Simulation summary

## Y$_{3}$CuAl$_{3}$Si$_{2}$ [#157]
HSE12s results
DOS near E$_{F}$ (about ±0.4 eV): 0.334 states/eV per atom